Calculated properties

According to r2SCAN+rVV10, the added Zr atom (originally bonded to 6 F) carrying 1 CH3COO (the surface has 1 F fewer) on β-ZrF$_4$(100) with one added ZrF$_4$ unit (1.54 nm² cell) has a Bader partial charge on the zirconium atom of 2.86 e, a sum of the Bader charges of the ligands of -0.61 e, an outward displacement Δz of the zirconium atom of -0.05 angstrom, a shortest zirconium–surface bond length of 2.00 angstrom and a number of surface atoms still bonded to the Zr atom of 4.